DFT results

* PbB2O3F2 (P31m): DFT-PBEsol calculated band gap 5.22 eV
* BaCsAs2P5 (#11): DFT-HSE06 calculated least direct gap 2.22 eV
* Fe2HgS4 (#111): DFT-r2SCAN calculated band gap 0.42 eV
* K3Fe2Cl9 (Cm): r²SCAN+U density 2.22 g/cm³, energy above competing phases 55 meV/atom
* Cu3SeS5 (#8): r²SCAN+rVV10 formation energy -0.17 eV per atom
* AgAl3As2Te2 (P-4m2): DFT-r2SCAN volume 26.6 Å³ per atom
* GeBrCl (R-3): r²SCAN+rVV10 volume 35.0 Å³ per atom
* BiSiSe3 (#148): DFT-HSE06 calculated least direct gap 1.30 eV